Calculated properties

| Formula | Case | Method | Remark | Partial charge of the attacked calcium from Bader analysis [e] | net atomic charge of the leaving O from Bader analysis [e] | Partial charge (Bader) on the molecule's N [e] | Bader charge of the transferred hydrogen [e] |
|---|---|---|---|---|---|---|---|
| amorphous CaMgSi2O6 | reaction Ca-O + NH3 → Ca-NH2 + H-O of one molecule with one Ca-O bond, at one 2.41 Å bond picked as typical, with the attacked Ca bonded to 7 O, and the leaving O to 1 Si and 3 Ca at angles of 98°, 101° and 161° to the bond, with the molecule beside it, before it reacts | r2SCAN+rVV10 | a learned potential made the glass; other bonds change too | 1.62 | -1.59 | -1.40 | 0.46 |